Computed values

When Sc<sub>2</sub>InAlN<sub>4</sub> (P4/mmm) is calculated with EV93, the m<sub>h</sub>* (harmonic average over directions) is 0.325 m_e.
We ran DFT-LDA on VTeI (P2<sub>1</sub>/m) (remark: doubtful: the gap is so narrow that the bands may be inverted) and found that its m<sub>h</sub>* (harmonic average over directions) is 3.582 m_e.
When RaMg<sub>2</sub>S<sub>3</sub> (Immm) is calculated with DFT (r2SCAN), the m<sub>h</sub>* (harmonic average over directions) is 0.525 m_e.
When monoclinic Pb3SSeTe (P21/m) is calculated with WC (remark: doubtful), the m<sub>h</sub>* (harmonic average over directions) is 0.343 m_e.
When monoclinic PbGe4SeSTe3 (Cm, no. 8) is calculated with DFT (PBEsol), the m<sub>h</sub>* (harmonic average over directions) is 0.101 m_e and the PbGe<sub>4</sub>S<sub>2</sub>Te<sub>3</sub>–PbGe<sub>4</sub>Se<sub>2</sub>Te<sub>3</sub> mixing energy (Cm endmembers as reference) is 1.750 meV per atom.
We ran BEEF-vdW on CaLa<sub>2</sub>HfO<sub>6</sub> (P2<sub>1</sub>/c) (remark: doubtful) and found that its m<sub>h</sub>* (harmonic average over directions) is 2.434 m_e.
When Ga<sub>2</sub>TeSe<sub>2</sub> (P1) is calculated with DFT (r2SCAN), the m<sub>h</sub>* (harmonic average over directions) is 0.366 m_e and the Ga<sub>2</sub>Se<sub>3</sub>–Ga<sub>2</sub>Te<sub>3</sub> mixing energy (Cc endmembers as reference) is 9.314 meV per atom.
We ran MS-PBEl on an ultrathin sheet of Na<sub>2</sub>ZrCl<sub>6</sub> (sodium zirconium chloride) (R-3) (3 ML) and found that its m<sub>h</sub>* (harmonic average over directions) is 8.161 m_e.
When Cd<sub>2</sub>SnSiAs<sub>4</sub> (I-4) is calculated with DFT (r2SCAN), the m<sub>h</sub>* (harmonic average over directions) is 0.115 m_e.
We ran DFT-LDA on AlGe<sub>2</sub>Sb (I-42d) and found that its m<sub>h</sub>* (harmonic average over directions) is 0.073 m_e.
We ran r2SCAN+rVV10 on FeSeS (P2<sub>1</sub>3) and found that its m<sub>h</sub>* (harmonic average over directions) is 3.334 m_e.
We ran MGGAC on an ultrathin sheet of 1T-calcium diiodide (2 ML) and found that its m<sub>h</sub>* (harmonic average over directions) is 3.793 m_e.